Computed values

| Crystal | Symmetry | Theory | Result |
|---|---|---|---|
| Pr2CuFeO6 | P21/c | Boltzmann equation in r²SCAN+U | coherence fraction κ_C/κ_L at room temperature (r2SCAN+U, BTE) 9.86 %; average frequency-normalised phonon broadening at room temperature at the r2SCAN+U level 2.5 % |
| 3R-CuGaO2 | - | Boltzmann equation in r²SCAN+U | coherence fraction κ_C/κ_L at room temperature (r2SCAN+U, BTE) 0.52 %; κ_lat anisotropy ratio (max/min) at room temperature from BTE calculations using r2SCAN with a Hubbard U correction 1.74; lattice thermal conductivity along the least conductive direction at room temperature (BTE, r2SCAN+U) 23.47 W/(m·K); average frequency-normalised phonon broadening at room temperature at the r2SCAN+U level 1.9 %; κ_l,avg at room temperature from r²SCAN+U 29.25 W/(m·K) |
| Ga4V2O9 | C2/c | Boltzmann equation in r²SCAN+U | coherence fraction κ_C/κ_L at room temperature (r2SCAN+U, BTE) 10.09 %; mean fractional linewidth ⟨Γ/ω⟩ at room temperature from the r2SCAN+U phonon Boltzmann equation 2.15 % |
| SrBiFeTiO6 | R3 | Boltzmann equation in r²SCAN+U | coherence fraction κ_C/κ_L at room temperature (r2SCAN+U, BTE) 18.87 %; average frequency-normalised phonon broadening at room temperature at the r2SCAN+U level 4.0 % |
| GaSbO4 | Cmmm | Boltzmann equation in r²SCAN+U | coherence fraction κ_C/κ_L at room temperature (r2SCAN+U, BTE) 1.00 %; κ_lat anisotropy ratio (max/min) at room temperature from BTE calculations using r2SCAN with a Hubbard U correction 2.34; lattice thermal conductivity along the least conductive direction at room temperature (BTE, r2SCAN+U) 18.95 W/(m·K); mean fractional linewidth ⟨Γ/ω⟩ at room temperature from the r2SCAN+U phonon Boltzmann equation 0.90 %; κ_l,avg at room temperature from r²SCAN+U 33.3 W/(m·K) |
| α-MnMoO4-type CrVO4 | - | Boltzmann equation in r²SCAN+U | coherence fraction κ_C/κ_L at room temperature (r2SCAN+U, BTE) 5.77 %; average frequency-normalised phonon broadening at room temperature at the r2SCAN+U level 1.3 % |
| popovite (Cu5O2(AsO4)2) | - | Boltzmann equation in r²SCAN+U | coherence fraction κ_C/κ_L at room temperature (r2SCAN+U, BTE) 17.64 %; mean fractional linewidth ⟨Γ/ω⟩ at room temperature from the r2SCAN+U phonon Boltzmann equation 4.02 % |
| orthorhombic Cs2LiMnO4 | Cmc21 | Boltzmann equation in r²SCAN+U | coherence fraction κ_C/κ_L at room temperature (r2SCAN+U, BTE) 16.51 %; mean fractional linewidth ⟨Γ/ω⟩ at room temperature from the r2SCAN+U phonon Boltzmann equation 4.26 % |
| orthorhombic BaHo2NiO5 | Immm | Boltzmann equation in r²SCAN+U | coherence fraction κ_C/κ_L at room temperature (r2SCAN+U, BTE) 13.00 %; mean fractional linewidth ⟨Γ/ω⟩ at room temperature from the r2SCAN+U phonon Boltzmann equation 4.50 % |
| monoclinic NiV2O6 | C2/c | Boltzmann equation in r²SCAN+U | coherence fraction κ_C/κ_L at room temperature (r2SCAN+U, BTE) 16.00 %; mean fractional linewidth ⟨Γ/ω⟩ at room temperature from the r2SCAN+U phonon Boltzmann equation 3.00 % |
| MgFeCrO4 | Imma | Boltzmann equation in r²SCAN+U | coherence fraction κ_C/κ_L at room temperature (r2SCAN+U, BTE) 1.33 %; average frequency-normalised phonon broadening at room temperature at the r2SCAN+U level 0.9 % |
| monoclinic Ag2NiMnO4 | P2/m | Boltzmann equation in r²SCAN+U | coherence fraction κ_C/κ_L at room temperature (r2SCAN+U, BTE) 0.75 %; average frequency-normalised phonon broadening at room temperature at the r2SCAN+U level 0.9 % |
| zinc blende CoO | - | Boltzmann equation in r²SCAN+U+rVV10 | coherence fraction κ_C/κ_L at room temperature (r2SCAN+U, BTE) 1.04 %; mean fractional linewidth ⟨Γ/ω⟩ at room temperature from the r2SCAN+U phonon Boltzmann equation 0.46 % |
| rhombohedral MnSnF6 | R-3 | Boltzmann equation in r²SCAN+U | coherence fraction κ_C/κ_L at room temperature (r2SCAN+U, BTE) 10.15 %; average frequency-normalised phonon broadening at room temperature at the r2SCAN+U level 4.0 % |
| orthorhombic MnGa2O4 | Imma | Boltzmann equation in r²SCAN+U | coherence fraction κ_C/κ_L at room temperature (r2SCAN+U, BTE) 2.82 %; mean fractional linewidth ⟨Γ/ω⟩ at room temperature from the r2SCAN+U phonon Boltzmann equation 1.89 % |
| O′3-type Na3Co2SbO6 | - | Boltzmann equation in r²SCAN+U | coherence fraction κ_C/κ_L at room temperature (r2SCAN+U, BTE) 5.15 %; mean fractional linewidth ⟨Γ/ω⟩ at room temperature from the r2SCAN+U phonon Boltzmann equation 1.93 % |
| monoclinic Bi2NiMnO6 | C2/c | Boltzmann equation in r²SCAN+U | coherence fraction κ_C/κ_L at room temperature (r2SCAN+U, BTE) 18.54 %; mean fractional linewidth ⟨Γ/ω⟩ at room temperature from the r2SCAN+U phonon Boltzmann equation 3.39 % |
| monoclinic Ca3Mo2O7 | Cc | Boltzmann equation in r²SCAN+U+rVV10 | coherence fraction κ_C/κ_L at room temperature (r2SCAN+U, BTE) 13.00 %; mean fractional linewidth ⟨Γ/ω⟩ at room temperature from the r2SCAN+U phonon Boltzmann equation 1.80 % |
| orthorhombic LiMn2O(PO4)2 | Pnma | Boltzmann equation in r²SCAN+U | coherence fraction κ_C/κ_L at room temperature (r2SCAN+U, BTE) 28.46 %; average frequency-normalised phonon broadening at room temperature at the r2SCAN+U level 5.2 % |
| triclinic AgCrO4 | P-1 | Boltzmann equation in r²SCAN+U | coherence fraction κ_C/κ_L at room temperature (r2SCAN+U, BTE) 11.05 %; average frequency-normalised phonon broadening at room temperature at the r2SCAN+U level 3.2 % |
| Cu(IO3)2 | P21 | Boltzmann equation in r²SCAN+U | coherence fraction κ_C/κ_L at room temperature (r2SCAN+U, BTE) 20.51 %; average frequency-normalised phonon broadening at room temperature at the r2SCAN+U level 3.5 % |
| trigonal Ni15Ti4O24 | P-3m1 | Boltzmann equation in r²SCAN+U | coherence fraction κ_C/κ_L at room temperature (r2SCAN+U, BTE) 4.93 %; mean fractional linewidth ⟨Γ/ω⟩ at room temperature from the r2SCAN+U phonon Boltzmann equation 1.36 % |
| ilmenite-type MnSnO3 | - | Boltzmann equation in r²SCAN+U | coherence fraction κ_C/κ_L at room temperature (r2SCAN+U, BTE) 4.00 %; mean fractional linewidth ⟨Γ/ω⟩ at room temperature from the r2SCAN+U phonon Boltzmann equation 1.90 % |
| monoclinic Cd2Ni3O8 | C2/m | Boltzmann equation in r²SCAN+U | coherence fraction κ_C/κ_L at room temperature (r2SCAN+U, BTE) 1.73 %; κ_lat anisotropy ratio (max/min) at room temperature from BTE calculations using r2SCAN with a Hubbard U correction 1.48; lattice thermal conductivity along the least conductive direction at room temperature (BTE, r2SCAN+U) 10.06 W/(m·K); average frequency-normalised phonon broadening at room temperature at the r2SCAN+U level 0.9 %; κ_l,avg at room temperature from r²SCAN+U 12.63 W/(m·K) |
| cubic Cu6CrO8 | Fm-3m | Boltzmann equation in r²SCAN+U | coherence fraction κ_C/κ_L at room temperature (r2SCAN+U, BTE) 2.59 %; mean fractional linewidth ⟨Γ/ω⟩ at room temperature from the r2SCAN+U phonon Boltzmann equation 1.37 % |
| monoclinic CuTi2O2(PO4)2 | P21/c | Boltzmann equation in r²SCAN+U | coherence fraction κ_C/κ_L at room temperature (r2SCAN+U, BTE) 18.00 %; mean fractional linewidth ⟨Γ/ω⟩ at room temperature from the r2SCAN+U phonon Boltzmann equation 2.30 % |
| monoclinic Pb2Ti4O9F2 | C2/m | Boltzmann equation in r²SCAN+U | coherence fraction κ_C/κ_L at room temperature (r2SCAN+U, BTE) 39.12 %; κ_lat anisotropy ratio (max/min) at room temperature from BTE calculations using r2SCAN with a Hubbard U correction 1.75; lattice thermal conductivity along the least conductive direction at room temperature (BTE, r2SCAN+U) 1.61 W/(m·K); mean fractional linewidth ⟨Γ/ω⟩ at room temperature from the r2SCAN+U phonon Boltzmann equation 5.10 %; Tr(κ_ph)/3 at room temperature from the phonon Boltzmann equation at the r2SCAN+U level 2.03 W/(m·K) |
| monoclinic Bi3FeO7 | P21 | Boltzmann equation in r²SCAN+U | coherence fraction κ_C/κ_L at room temperature (r2SCAN+U, BTE) 20.68 %; mean fractional linewidth ⟨Γ/ω⟩ at room temperature from the r2SCAN+U phonon Boltzmann equation 3.46 % |
| tetragonal Bi2NiO6 | P42/mnm | Boltzmann equation in r²SCAN+U | coherence fraction κ_C/κ_L at room temperature (r2SCAN+U, BTE) 2.55 %; average frequency-normalised phonon broadening at room temperature at the r2SCAN+U level 1.3 % |
| GdMoO4F | P21/c | Boltzmann equation in r²SCAN+U | coherence fraction κ_C/κ_L at room temperature (r2SCAN+U, BTE) 17.00 %; mean fractional linewidth ⟨Γ/ω⟩ at room temperature from the r2SCAN+U phonon Boltzmann equation 3.40 % |
| monoclinic CuMnO2 | - | Boltzmann equation in r²SCAN+U | coherence fraction κ_C/κ_L at room temperature (r2SCAN+U, BTE) 1.00 %; mean fractional linewidth ⟨Γ/ω⟩ at room temperature from the r2SCAN+U phonon Boltzmann equation 2.10 % |
| monoclinic AuAsO4 | C2/c | Boltzmann equation in r²SCAN+U | coherence fraction κ_C/κ_L at room temperature (r2SCAN+U, BTE) 2.80 %; κ_lat anisotropy ratio (max/min) at room temperature from BTE calculations using r2SCAN with a Hubbard U correction 3.13; lattice thermal conductivity along the least conductive direction at room temperature (BTE, r2SCAN+U) 3.99 W/(m·K); average frequency-normalised phonon broadening at room temperature at the r2SCAN+U level 1.5 %; κ_l,avg at room temperature from r²SCAN+U 8.67 W/(m·K) |